Simulation summary

Within DD-RSH-CAM, NaSi2N3 [Cmc2_1] is found to have a calculated bandgap of 6.78 eV.
Within HSE06, perovskite praseodymium gallate (remark: 4f levels left out) is found to have a calculated bandgap of 5.52 eV.
Within derived from HSE06, and from a hydrogen-like model (on r2SCAN's band mass), and from the study of a defect (r2SCAN, against HSE06's band edges), interstitial H in orthorhombic NaTaO3 [Pnma] is found to have a formation energy of H⁺ with the Fermi level at the H donor level of 2.12 eV.
Within r2SCAN, FeCo3Ga4 [Im-3m] is found to have a theoretical density of 8.90 g/cm^3, an energy above the convex hull of competing phases of 92 meV per atom, a crystal binding energy relative to isolated atoms of 3.90 eV per atom and a total DOS at the Fermi energy of 0.34 per eV per atom.
Ni3Ga2Si4 [Immm] was studied in r2SCAN, where its modulus of rigidity equals 68 GPa and its Young's modulus equals 179 GPa.
Within r2SCAN+rVV10, TiSn7O16 [C2] is found to have an atomic volume of 11.6 Å3/atom.
Within r2SCAN+U+rVV10, CaC2-type barium peroxide is found to have a calculated bandgap of 2.63 eV.
PbSnTa2S4 [R3m] was studied in r2SCAN+rVV10, where its calculated bandgap equals 0.00 eV.
Ca6BeTh6F30 [R-3] was studied in r2SCAN, where its ε_elec from r2SCAN equals 3.37.
Within ensemble Monte Carlo (on r2SCAN's valleys corrected by HSE06), ScGa4N5 [Cmc21] (bands: hse06, direction: fastest, kelvin: 300, field: 100, length: 50) is found to have an electron vd,max of 2.32 10⁷ cm/s, a field required for 90% of maximum electron velocity of 140 kV/cm, an electron peak-velocity field of 210 kV/cm, a relative decrease in electron velocity between the peak-velocity field and twice that field of 44 %, a v_drift (electrons, F = 100 kV/cm) of 1.86 10⁷ cm/s and an ensemble-averaged electron energy at a field strength of 100 kV/cm of 0.083 eV.
Ti4Fe5Sb4 [P-43m] was studied in r2SCAN, where its theoretical density equals 7.37 g/cm^3, its energy above the convex hull of competing phases equals 69 meV per atom, its crystal binding energy relative to isolated atoms equals 4.30 eV per atom and its total DOS at the Fermi energy equals 0.48 per eV per atom.
Within band alignment in G0W0 (on r2SCAN's bands), an ordered Na1.5Li0.5SO4(011) slab [P-1] is found to have an IP (G0W0, most stable surface) of 7.66 eV and a G0W0 electron affinity of -1.85 eV.
NiAs-type MgTe [P63/mmc] was studied in r2SCAN, where its theoretical density equals 4.79 g/cm^3 and its crystal binding energy relative to isolated atoms equals 2.99 eV per atom. In the lab, MgTe (phase not stated) shows a cohesive energy of 132 kcal/mol (four-coordinate structure). In the lab, MgTe (wurtzite, P63mc) shows a density of 3.85 g/cm³.
CsIrGa4Sb2 [P4/mmm] was studied in r2SCAN, where its theoretical density equals 6.86 g/cm^3, its energy above the convex hull of competing phases equals 52 meV per atom, its crystal binding energy relative to isolated atoms equals 3.42 eV per atom and its total DOS at the Fermi energy equals 0.32 per eV per atom.
Sc4GeSe3 [I4/mmm] was studied in r2SCAN+rVV10, where its atomic volume equals 20.3 Å3/atom.
Within r2SCAN, BiZn2Ta3O12 [P-42_1m] is found to have a K0 of 187 GPa.
a Cu6Ge(01-18) slab [R-3m] was studied in r2SCAN, where its surface energy per unit area equals 1.47 J m⁻².
KCr2Te4 [R-3m] was studied in r2SCAN+rVV10, where its maximum local magnetic moment equals 3.18 μ_B, its spontaneous magnetization equals 0.00 T, its absolute value of the spin polarization at EF equals 0.00 % and its energy of the lowest non-ferromagnetic order relative to the ferromagnetic state equals -13 meV per magnetic atom.
CuCo4S8 [F-43m] was studied in a learned potential, on a structure that the potential relaxed and DFT didn't, where its volume of the MLFF-optimized structure without DFT optimization equals 15.57 Å3/atom, its energy of formation ΔEf from a machine-learned interatomic potential at the geometry optimized with that potential rather than DFT equals -0.416 eV per atom and its MLIP energy above competing phases (MLIP-relaxed structure, no DFT relaxation) equals 95 meV per atom.
Within r2SCAN, PbAl2S3 [P-3m1] is found to have a theoretical density of 4.31 g/cm^3, a crystal binding energy relative to isolated atoms of 4.14 eV per atom and a total DOS at the Fermi energy of 0.13 per eV per atom.
Within r2SCAN, Li2ScO2F [Pmmn] is found to have a heat of formation of -3.19 eV per atom.
Within r2SCAN, Ca4La4IrPd31Al8 [Pmmm] is found to have a K0 of 124 GPa.
Within r2SCAN, TaPd6Al [P4/mmm] is found to have a theoretical density of 11.83 g/cm^3, an energy above the convex hull of competing phases of -9 meV per atom, a crystal binding energy relative to isolated atoms of 5.11 eV per atom and a total DOS at the Fermi energy of 0.13 per eV per atom.
a ScHfCN(001) slab [P4/nmm] was studied in RPBE (remark: on (001), next to N and Sc), where its dissociative adsorption barrier of gas-phase H2 (RPBE) equals 0.68 eV, its ETS for H2 dissociation in RPBE equals 0.68 eV and its E_ads(dissociated H2, adjacent fragments, RPBE) equals 0.57 eV.